First-principles data

Substitutional silver on the platinum site in Ti2RhPtCu2Al2 (space group P-4m2, No. 115) (1 in 4) was studied in r2SCAN+SOC, where its average DOS within approximately ±0.4 eV of the Fermi level equals 0.498 states/eV per atom.